{"formula": "reaction Rh(hfac)(CO)₂* → Rh(hfac)(CO)* + CO* on Rh(211) precovered with 5.6 O per nm²", "case": "1.78 nm² cell, hfac: hexafluoroacetylacetonate", "xc": "harmonic transition-state theory on r²SCAN+rVV10//rev-vdW-DF2", "remark": "the same calculation in rev-vdW-DF2 missed its lab check on clean surfaces' barriers; the slab's lower magnetic state isn't used; may be too fast, as any rise to the separated fragments isn't counted", "log10 of the forward rate constant in s⁻¹ at 200 °C": 11.0, "log10 of the forward rate constant in s⁻¹ at 300 °C": 11.3, "log10 of the forward rate constant in s⁻¹ at 400 °C": 11.6, "log10 of the reactive sticking coefficient at 300 °C, neglecting site blocking by the layer": 0.0}
{"formula": "elementary step NH₃* + O* → NH₂* + OH* on Ir(100)", "xc": "harmonic transition-state theory on rev-vdW-DF2", "remark": "this method missed its lab check on barriers; a lower minimum lies just before the saddle", "base-10 logarithm of the per-site forward rate constant in s⁻¹ at 200 °C and unit coverages": 7.0, "base-10 logarithm of the per-site forward rate constant in s⁻¹ at 300 °C and unit coverages": 7.8, "base-10 logarithm of the per-site forward rate constant in s⁻¹ at 400 °C and unit coverages": 8.4}